First-principles data

Within r²SCAN, Si on Ir's site in IrAl [Pm-3m] is found to have a QTAIM atomic charge q(Si) of -0.91 e, a magnetic moment on the Si atom of 0 Bohr magnetons, a relaxation volume ΔV_rel of 2.7 Å^3, a nearest Si–Al separation of 2.61 Å and a nearest Si–Ir separation of 2.97 Å. A surface Si atom (bonded to 6 Ni, and to Nb of the adsorbate; 1.5 Å below the adsorbate-free surface's top heavy atom) beside reacted NbCl5 (split into Cl3Nb (on Ni and Si), Cl (on Si) and Cl (on Ni and Si)) on clean NiSi(010) surface (indexed in Pnma with b as the shortest axis) (θ = 0.89 nm⁻²) was studied in r2SCAN on r2SCAN+rVV10 geometries (remark: the thin slab distorts; the surface is metastable, as it has a lower form; other products may be lower), where its Bader effective charge of silicon in the ground state equals 0.29 e and its Bader atomic charge q(Si) in the core-hole final state, hole charge counted equals -0.45 e. Boron-site silicon (Si_{B}) in niobium diboride [P6/mmm] was studied in r²SCAN, where its QTAIM atomic charge q(Si) equals 0.98 e, its magnetic moment on the Si atom equals 0 Bohr magnetons, its relaxation volume ΔV_rel equals 8.7 Å^3, its nearest Si–B separation equals 1.94 Å and its nearest Si–Nb separation equals 2.51 Å. Within r²SCAN, the silicon-aluminum pair (Si_{C}–Al_{Si}) in 4H-silicon carbide [P63mc] (4H polytype, charge state +1, Si site: 4 C neighbours at 1.88–1.89 Å, C site: 4 Si neighbours at 1.89 Å) is found to have a Bader atomic charge at a single Si site (distance to defect centre: 1.2 Å) of -1.21 e, an average Bader charge of 3 C atoms 2.2 Å from the defect center of -2.70 e, an average Bader charge of 3 Si atoms 2.9 Å from the defect center of 2.49 e, an average Bader charge of 5 C atoms 3.5 Å from the defect center of -2.75 e, an average Bader charge of 3 Si atoms 3.5 Å from the defect center of 2.71 e and a Bader atomic charge at a single C site (distance to defect centre: 4.3 Å) of -2.69 e. Within r2SCAN on r2SCAN+rVV10 geometries, a Si atom (in C3H9Si; bonded to 3 C, and to O of the surface) of reacted SiHMe3 (split into C3H9Si (on Hf and O) and H (on Hf)) on clean monoclinic HfO2(001) surface (θ = 0.95 nm⁻²) (remark: the surface is metastable, as it has a lower form; other products may be lower) is found to have a Bader effective charge of silicon in the ground state of 2.89 e, a Bader atomic charge q(Si) in the core-hole final state, hole charge counted of 2.20 e and a Bader electrons gained by the adsorbate upon core-hole creation (overestimates the charge transfer) of 0.26. A surface Si atom (bonded to 3 N, and to F of the adsorbate; 0.3 Å below the adsorbate-free surface's top heavy atom; one of 3 alike) beside reacted MoF6 (split into F3Mo (on N) and 3 × F (on Si)) on bare β-Si3N4(0001) (coverage 0.67 per nm²) was studied in r2SCAN on r2SCAN+rVV10 geometries (remark: the surface is metastable, as it has a lower form; other products may be lower), where its Bader effective charge of silicon in the ground state equals 3.09 e, its Bader atomic charge q(Si) in the core-hole final state, hole charge counted equals 3.09 e and its spread of initial-state Si 2p3/2 binding-energy shifts over like sites (maximum minus minimum) equals 0.29 eV. Within r2SCAN on r2SCAN+rVV10 geometries, a Si atom (in a molecule with no bond to the surface; bonded to O and 3 C) of intact adsorbed SiMe3(OMe) on (0001) face of ruthenium with 25% of its hcp hollows filled by oxygen in a 2×2 superstructure (θ = 0.99 nm⁻²) (remark: the hole is probably overscreened in this small cell) is found to have a Bader atomic charge q(Si) in the core-hole final state, hole charge counted of 2.17 e and a Bader electrons gained by the adsorbate upon core-hole creation (overestimates the charge transfer) of 0.32.